Calculated properties

hydroxylated α-cristobalite SiO2(101) with 4.9 single silanols per nm², reaction O-H* + Si(nPr)(OMe)3 → O-Si(OMe)3* + C3H8 (first ligand exchange), 1.63 nm² slab cell
functional: r2SCAN+rVV10
qB(reacting O, TS): -1.56 e
qB(reacting H, TS): 0.47 e
qB(reacting Si, TS): 3.25 e
qB(reacting C, TS): -0.68 e

amorphous HfO2 with 6.7 OH per 100 Å² of surface, reaction O-[C3H9Si]* + HfI4 → O-HfI3* + [C3H9Si]I at a full inhibitor layer of (dimethylamino)trimethylsilane (bound by SiMe3(NMe2) + H* → SiC3H9* + C2H7N; 2.5 per nm²), less one molecule per cell,, lateral cell area: 1.19 nm²
functional: r2SCAN+rVV10
remark: one patch of a glass that a learned potential made
QTAIM charge of the reacting O atom at the transition state: -1.30 e
QTAIM charge of the reacting Si atom at the transition state: 2.71 e
QTAIM charge of the reacting Hf atom at the transition state: 2.32 e
QTAIM charge of the reacting I atom at the transition state: -0.51 e